* stishovite (SiO2), (110) face, thickness t = 11.9 Å: PET-OMat-S (machine-learned potential) surface energy γ 1.0 J/m²; vs experimental value: SiO2 (phase not stated): mean surface energy 0.3 J/m²
* wurtzite CdTe (P63mc), (10-10) face, thickness t = 12.1 Å: DFT-PBE surface energy γ 0.2 J/m²
* GaAlN2 (Pmc21), (010) surface, 11.0 Å film: MACE-MPA-0 (machine-learned potential) surface energy γ 1.6 J/m²
* HfTa2C3 (I4/mmm), (110) surface, 4.5 Å film: PET-OMAD-S (machine-learned potential) surface energy γ 1.8 J/m²
* δ′-LiAl3 (Pm-3m), (111) face, thickness t = 16.3 Å: DFT-PBE surface energy γ 0.8 J/m²
* monoclinic CdHgZnTe3 (Cm), (010) face, thickness t = 9.2 Å: DFT-PBE surface energy γ 0.2 J/m²
* zinc-blende ZnSe (F-43m), (110) face, thickness t = 8.0 Å: PET-OMat-S+D3(BJ) (machine-learned potential) surface energy γ 0.5 J/m²; vs experimental value: surface energy 0.6 J/m² ((110) face, fracture energy, fracture experiments)
* cubic CdO (Fm-3m), (001) face, thickness t = 9.4 Å: r2SCAN+rVV10 surface energy γ 1.0 J/m²; vs experimental value: CdO (Fm-3m): mean surface energy 0.5 J/m² (rough surface enthalpy from heat of dissolution of powder, heat of solution calorimetry)
* hexagonal Ge3C (P-6m2), (11-20) face, thickness t = 7.3 Å: DFT-r2SCAN (remark: doubtful: it includes the strain energy of another functional's geometry) surface energy γ 0.1 J/m²
* rhombohedral YAgF4 (R-3m), (11-20) face, thickness t = 6.0 Å: DFT (LDA) (remark: doubtful: it includes the strain energy of another functional's geometry) surface energy γ 0.8 J/m²
* Ag2CuSb (Pmn21), (100) surface, 9.2 Å film: PBE+D3(BJ) (remark: doubtful: it includes the strain energy of another functional's geometry) surface energy γ 1.0 J/m²
* In (Im-3m), (001) surface, 9.3 Å film: DFT-PBE (remark: doubtful: it includes the strain energy of another functional's geometry) surface energy γ 0.4 J/m²; vs experimental value: In (I4/mmm): mean surface energy 0.674 J/m² (high temperature, near melting point)